- AgScSeS (R3m): r2SCAN meta-GGA nearest neighbours (Ag–S) 2.43 Å, nearest neighbours (Sc–S) 2.56 Å, nearest neighbours (Ag–Se) 2.75 Å
- Ca3Ag2AuIn3 (P-62m): r2SCAN meta-GGA nearest neighbours (Au–In) 2.88 Å, nearest neighbours (Ag–In) 2.95 Å, nearest neighbours (Ca–Au) 3.14 Å
- Pd5PtIn6 (Cmmm): r2SCAN meta-GGA nearest neighbours (Pd–In) 2.79 Å, nearest neighbours (Pt–In) 2.83 Å
- TiCu2Si2 (I4/mmm): r2SCAN meta-GGA nearest neighbours (Si–Si) 2.23 Å, nearest neighbours (Cu–Si) 2.33 Å, nearest neighbours (Ti–Si) 2.78 Å
- Na2UZr2S6 (C2/m): r2SCAN meta-GGA nearest neighbours (Zr–S) 2.61 Å, nearest neighbours (U–S) 2.75 Å, nearest neighbours (Na–S) 2.82 Å
- NaGd2RuO6 (P2_1/c): r2SCAN meta-GGA nearest neighbours (Ru–O) 1.94 Å, nearest neighbours (Na–O) 2.25 Å, nearest neighbours (Gd–O) 2.26 Å
- Tl3PbMn2Cl9 (P-3m1): r²SCAN+U+rVV10 nearest neighbours (Mn–Cl) 2.45 Å, nearest neighbours (Pb–Cl) 2.81 Å, nearest neighbours (Tl–Cl) 3.29 Å
- HfTiPd (P4/nmm): r2SCAN meta-GGA nearest neighbours (Ti–Pd) 2.73 Å, nearest neighbours (Hf–Pd) 2.88 Å